{"compound": "SrHf(PO4)2", "space_group": "C2/m", "method": "r2SCAN", "mean ε∞": 2.83}